Computed values

With rev-vdW-DF2, we obtain for RuF4 adsorbed on Al-terminated RuAl(100) precovered with 9.3 Al per nm² (1.07 nm² cell) (remark: an adsorbed state may be short-lived) a total net Bader charge summed over the adsorbate atoms of -3.33 e, a work-function difference between the surface with and without the adsorbate of 0.31 eV and an upper end of the adsorbate's harmonic vibrational spectrum of 468 cm-1.
With r²SCAN+rVV10, we obtain for acetylacetone (enol) adsorbed on Si(100)-(2×1), with one F on each dimer atom (coverage 0.85 per nm², intact) a q_ads (Bader, net) of 0.04 e and a VL shift upon adsorption of -1.11 eV.
Calculations on RuO(dmpd) adsorbed on Ru(10-15) (dmpd: 2,4-dimethylpentadienyl) with rev-vdW-DF2 yield a total net Bader charge summed over the adsorbate atoms of -0.89 e, a work function change upon adsorption at one adsorbate per 1.35 nm² of -0.50 eV and an upper end of the adsorbate's harmonic vibrational spectrum of 3121 cm-1.
Calculations on H atom adsorbed on Rh(111) at a CN precoverage of 2.0 nm⁻² (A = 1.01 nm²) with rev-vdW-DF2 yield a total net Bader charge summed over the adsorbate atoms of -0.14 e, a work-function difference between the surface with and without the adsorbate of 0.01 eV and an upper end of the adsorbate's harmonic vibrational spectrum of 1100 cm-1.
With r²SCAN+rVV10, we obtain for H2O adsorbed on fluorinated anatase TiO2(001), with 4.7 terminal F per nm² (coverage 0.78 per nm², intact) (remark: the real surface's reconstruction is left out) a q_ads (Bader, net) of 0.10 e and a VL shift upon adsorption of -0.49 eV.
With rev-vdW-DF2, we obtain for Ti(N(CH3)2)Cp adsorbed on Al-terminated γ-TiAl(110) a total net Bader charge summed over the adsorbate atoms of -0.18 e, a work function change upon adsorption at one adsorbate per 1.37 nm² of -0.57 eV and an upper end of the adsorbate's harmonic vibrational spectrum of 3154 cm-1.
With rev-vdW-DF2, we obtain for MoI adsorbed on Mo(110) (remark: some starts fell apart, so it may be short-lived) a total net Bader charge summed over the adsorbate atoms of -0.45 e, a work function change upon adsorption at one adsorbate per 1.12 nm² of -0.50 eV and an upper end of the adsorbate's harmonic vibrational spectrum of 231 cm-1.
With rev-vdW-DF2, we obtain for N/Ti-terminated TiN(100) with adsorbed Ti(HCl)(NH2)Cl3 a total net Bader charge summed over the adsorbate atoms of -0.82 e, a work function change upon adsorption at one adsorbate per 1.07 nm² of 0.56 eV and an upper end of the adsorbate's harmonic vibrational spectrum of 3447 cm-1.
Calculations on SiN(C(CH3)(NCH3))(CH3) on Si-terminated CoSi2(111) with rev-vdW-DF2 yield a total net Bader charge summed over the adsorbate atoms of -0.01 e, a work function change upon adsorption at one adsorbate per 1.12 nm² of -1.89 eV and an upper end of the adsorbate's harmonic vibrational spectrum of 3091 cm-1.
With rev-vdW-DF2, we obtain for atomic O adsorbed on Si-terminated tetragonal WSi2(112) (remark: the surface itself rearranges) a total net Bader charge summed over the adsorbate atoms of -1.62 e, a work function change upon adsorption at one adsorbate per 1.24 nm² of 0.02 eV and an upper end of the adsorbate's harmonic vibrational spectrum of 580 cm-1.
Calculations on cyclo[C(CH2CH3)CH2CH2CHCH](ads) on IrAl(110), Al/Ir-terminated with rev-vdW-DF2 yield a total net Bader charge summed over the adsorbate atoms of -0.30 e, a work function change upon adsorption at one adsorbate per 1.02 nm² of -0.85 eV and an upper end of the adsorbate's harmonic vibrational spectrum of 3066 cm-1.
With rev-vdW-DF2, we obtain for CH3NCH adsorbed on Ni(111) a total net Bader charge summed over the adsorbate atoms of -0.40 e, a work function change upon adsorption at one adsorbate per 0.85 nm² of -0.94 eV and an upper end of the adsorbate's harmonic vibrational spectrum of 3016 cm-1.
With r²SCAN+rVV10, we obtain for SnH4 adsorbed on α-cristobalite SiO2(101) with 4.9 single silanols per nm² (coverage 0.61 per nm², intact) a q_ads (Bader, net) of 0.02 e and a VL shift upon adsorption of 0.02 eV.
With rev-vdW-DF2, we obtain for NbCl adsorbed on Si-terminated NbSi2(10-12) a total net Bader charge summed over the adsorbate atoms of 0.50 e, a work function change upon adsorption at one adsorbate per 1.53 nm² of 0.19 eV and an upper end of the adsorbate's harmonic vibrational spectrum of 383 cm-1.
Calculations on adsorbed Ti(CH2)(CH3) on the silicon-terminated (210) surface of TiSi (indexed with b < c < a) with rev-vdW-DF2 yield a total net Bader charge summed over the adsorbate atoms of -0.62 e, a work function change upon adsorption at one adsorbate per 0.97 nm² of -0.88 eV and an upper end of the adsorbate's harmonic vibrational spectrum of 2941 cm-1.
Calculations on CCHCH(O)CH2CC on W(110) with rev-vdW-DF2 yield a total net Bader charge summed over the adsorbate atoms of -3.00 e, a work function change upon adsorption at one adsorbate per 1.14 nm² of -0.52 eV and an upper end of the adsorbate's harmonic vibrational spectrum of 2998 cm-1.
Calculations on CH3CH(CH2)NCHCNC(CH2)CH2 adsorbed on Ni-terminated δ-Ni2Si(100) (axes b < a < c) with rev-vdW-DF2 yield a total net Bader charge summed over the adsorbate atoms of -1.33 e, a work function change upon adsorption at one adsorbate per 1.57 nm² of -0.59 eV and an upper end of the adsorbate's harmonic vibrational spectrum of 3108 cm-1.
With r²SCAN+rVV10, we obtain for YCp3 adsorbed on bare Cu(111) (molecularly adsorbed at 1.14 per nm²) a q_ads (Bader, net) of 0.07 e and a ΔΦ_ads of -1.49 eV.
Calculations on AlCl3 on an otherwise clean Pd(111) surface (molecularly adsorbed at 0.95 per nm²) with r²SCAN+rVV10 yield a q_ads (Bader, net) of 0.23 e and a ΔΦ_ads of 0.21 eV.
Calculations on Mo(CO)3/MoSi2(110) (tetragonal phase, Mo/Si-terminated) with rev-vdW-DF2 yield a total net Bader charge summed over the adsorbate atoms of -0.82 e, a work function change upon adsorption at one adsorbate per 1.25 nm² of 0.70 eV and an upper end of the adsorbate's harmonic vibrational spectrum of 1938 cm-1.
With r²SCAN+rVV10, we obtain for RuO4 on an otherwise clean Ir(111) surface (molecularly adsorbed at 0.98 per nm²) (remark: at best metastable, as a reacted form is lower in r2SCAN+rVV10) a q_ads (Bader, net) of -1.19 e and a ΔΦ_ads of 0.46 eV.
With r²SCAN+rVV10, we obtain for iPrNH2 adsorbed on hydroxylated α-Al2O3(0001), with 15.3 bridging OH per nm² (molecularly adsorbed at 0.73 per nm²) a q_ads (Bader, net) of 0.02 e and a VL shift upon adsorption of -0.13 eV.
With r²SCAN+rVV10, we obtain for RuCp2 adsorbed on β-Si3N4(0001) with 6.0 NH2 and 6.0 NH per nm² (molecularly adsorbed at 0.67 per nm²) a q_ads (Bader, net) of -0.01 e and a VL shift upon adsorption of 0.02 eV.
With r²SCAN+rVV10, we obtain for InCl3 adsorbed on hydroxylated monoclinic ZrO2(-111), with 4.5 bridging OH per nm² (coverage 0.75 per nm², intact) (remark: a bond of the surface opens) a q_ads (Bader, net) of -0.13 e and a VL shift upon adsorption of 1.14 eV.
With r²SCAN+rVV10, we obtain for CF3COOH on fluorinated monoclinic HfO2(-111) with 18.3 F/nm² (molecularly adsorbed at 0.76 per nm²) (remark: the surface is metastable, as it has a lower form; a bond of the surface opens) a q_ads (Bader, net) of 0.05 e and a VL shift upon adsorption of -0.24 eV.
With rev-vdW-DF2, we obtain for Mo(NH2)(HI)I2(ads) on β-Mo2N(001) (Mo/N-term.) (remark: close to its periodic image, so may depend on the cell's size; some starts fell apart, so it may be short-lived) a total net Bader charge summed over the adsorbate atoms of -0.71 e, a work function change upon adsorption at one adsorbate per 1.08 nm² of -0.18 eV and an upper end of the adsorbate's harmonic vibrational spectrum of 3420 cm-1.
Calculations on CNH2 adsorbed on the (110) facet of Al3Ta with Al as the terminating layer with rev-vdW-DF2 yield a total net Bader charge summed over the adsorbate atoms of -1.68 e, a work function change upon adsorption at one adsorbate per 1.4 nm² of -0.39 eV and an upper end of the adsorbate's harmonic vibrational spectrum of 3386 cm-1.
With r²SCAN+rVV10, we obtain for BF3 adsorbed on a bare NiSi(010) slab, Pnma convention with the shortest lattice constant along b (molecularly adsorbed at 0.89 per nm²) (remark: the thin slab distorts; the surface is metastable, as it has a lower form; at best metastable, as a reacted form is lower in r2SCAN+rVV10) a q_ads (Bader, net) of -0.07 e and a ΔΦ_ads of -0.06 eV.
Calculations on SiF3 on the silicon-terminated PtSi(011) surface, Miller index referred to axes b < a < c with rev-vdW-DF2 yield a total net Bader charge summed over the adsorbate atoms of -0.21 e, a work function change upon adsorption at one adsorbate per 1.58 nm² of 0.29 eV and an upper end of the adsorbate's harmonic vibrational spectrum of 906 cm-1.
With rev-vdW-DF2, we obtain for Al(acac)I adsorbed on Al-terminated θ-CuAl2(001) (acac: acetylacetonate) (remark: the surface itself rearranges) a total net Bader charge summed over the adsorbate atoms of -2.07 e, a work function change upon adsorption at one adsorbate per 1.46 nm² of 0.24 eV and an upper end of the adsorbate's harmonic vibrational spectrum of 3067 cm-1.
Calculations on H2 adsorbed on bare cubic TaN(100), distorted (coverage 0.65 per nm², intact) with r²SCAN+rVV10 (remark: the thin slab distorts; the surface is metastable, as it has a lower form) yield a q_ads (Bader, net) of 0.00 e and a ΔΦ_ads of -0.13 eV.
Calculations on CF2 on clean MgO(100) (molecularly adsorbed at 0.71 per nm²) with r²SCAN+rVV10 (remark: at best metastable, as a reacted form is lower in r2SCAN+rVV10) yield a q_ads (Bader, net) of -0.35 e and a VL shift upon adsorption of 0.55 eV.